Within DD-r²SCAN, Ga on Zn's site next to a vacancy of Zn in wurtzite ZnO [P63mc] (net spin 2 μB at charge +1 and 1 μB at charge 0) is found to have an E(+/0) - E_VBM of 0.96 eV and an E_CBM - E(+/0) of 2.39 eV.
Within DD-r²SCAN, Cr on Al's site in wurtzite AlN [P63mc] (net spin 3 μB at charge 0 and 4 μB at charge -1) is found to have an E(0/−) - E_VBM of 4.05 eV and an E_CBM - E(0/−) of 2.60 eV.
Within r²SCAN, the Sr_Hf-Sc_Hf associate in HfO2 [Pca21] (minimum-energy configuration at every charge state) (remark: the pair may not be bound; its two charges lie on unlike sites or axes; not checked against measurements) is found to have an E(−/3−) - E_VBM of 0.79 eV, a pressure coefficient of the (-1/-3) transition level relative to the valence band maximum of 9 meV/GPa and a d[EC − ε(-1/-3)]/dP of 2 meV/GPa.
Within G0W0@r²SCAN + r²SCAN+rVV10 relaxation energies, a Bi-on-Al substitution in Al$_2$SbAs [P$\bar{4}$m2] (ordered alloy) (remark: spin-orbit coupling matters here, and is left out; a charge may not be stable; not converged with the cell's size; not checked against measurements) is found to have an E(2+/+) - E_VBM of 0.21 eV.
Within HSE, Sb on Se's site in MgZn3Se4 [P-43m] (an ordered alloy) (remark: a charge may not be stable; the host's gap may be too narrow; not checked against measurements) is found to have an E(4+/3+) - E_VBM of 0.08 eV and an E_CBM - E(4+/3+) of 2.56 eV.
Within HSE, Ni on As's site in alpha-As2Te3 [C2/m] (on the 4i site with 6 Te neighbours at a mean 2.88 Å) (remark: spin-orbit coupling matters here, and is left out; less sure for a partly filled d or f shell; a charge may not be stable; this method missed its lab check) is found to have an E(+/0) - E_VBM of 0.03 eV, an E_CBM - E(+/0) of 0.70 eV, an E(0/−) - E_VBM of 0.12 eV and an E_CBM - E(0/−) of 0.61 eV.
Al on Ge's site in α-quartz GeO2 [P3121] (net spin 2 μB at charge +1 and 1 μB at charge 0, in a metastable form at charge 0) was studied in DD-r²SCAN, where its E(+/0) - E_VBM equals 1.87 eV and its E_CBM - E(+/0) equals 5.95 eV.
Fe_B in Al7BN8 [Cm] (alloy with an ordered atomic arrangement) was studied in HSE (remark: less sure for a partly filled d or f shell; a charge may not be stable; the carriers may be the host's own; the host's gap may be too narrow; this method missed its lab check), where its E(−/3−) - E_VBM equals 4.89 eV and its E_CBM - E(−/3−) equals 0.15 eV.
As on O's site in monoclinic ZrO2 [P21/c] (on the O site with 3 Zr neighbours at a mean 2.09 Å, net spin 0 μB at charge +7 and 1 μB at charge +6) was studied in HISS (remark: it has rearranged away from the named sites; one charge is never the lowest (negative U); an unsure charge correction; this method missed its lab check), where its E(7+/6+) - E_VBM equals 3.08 eV and its E_CBM - E(7+/6+) equals 3.06 eV.
The V_Zn-Sn_Ga associate in GaInO4Zn [P2/m] (cation-ordered structure, total magnetic moment 1 μB for q = +2 and 0 μB for q = +1) was studied in HSE (remark: one charge is never the lowest (negative U)), where its E(2+/+) - E_VBM equals 1.05 eV and its E_CBM - E(2+/+) equals 1.97 eV.
Within HSE, Pd_Al in luzonite AlAs4Ga3 (alloy with an ordered atomic arrangement) (remark: less sure for a partly filled d or f shell) is found to have an E(+/0) - E_VBM of 0.23 eV, an E_CBM - E(+/0) of 1.45 eV, an E(0/−) - E_VBM of 0.70 eV, an E_CBM - E(0/−) of 0.98 eV, an E(−/2−) - E_VBM of 1.23 eV and an E_CBM - E(−/2−) of 0.44 eV.
free-standing 1T-ZrSe2 monolayer with Sb at the Se site was studied in dielectric-dependent range-separated hybrid r²SCAN (remark: such values missed their lab check), where its E(2+/+) - E_VBM equals 0.62 eV, its E_CBM - E(2+/+) equals 1.21 eV, its (+2/+1) charge transition level relative to the vacuum level equals -5.88 eV, its E(+/0) - E_VBM equals 0.80 eV, its E_CBM - E(+/0) equals 1.02 eV and its (+1/0) charge transition level relative to the vacuum level equals -5.70 eV.